Computed values

DFT (r2SCAN) predicts that the Bi_{Ag} defect in 3R-AgInO₂ (1/7 substitution) has a cell parameter a of 3.284 angstrom, a c of 19.30 angstrom, an average bond length at the dopant site (2 nearest neighbors) of 2.286 angstrom and a volume change per atom of 1.821 %.
rVV10 predicts that the Ti_{Hf} defect (site 2 of 3) in Hf₃S₁₀TaZr (P3m1) (1/9 substitution) has an electronic density of states near the Fermi level (within about 0.4 eV) of 0.273 states/eV per atom.